N12 run on Li₂RaSiS₄ (space group I-42m), (100) surface, 16.5 Å thick film finished: ionization potential = 5.62 eV
PBEsol run on NaZnAsO₄ (sodium zinc arsenate) (space group I-4), (100) surface, 5.1 Å thick film finished: ionization potential = 6.00 eV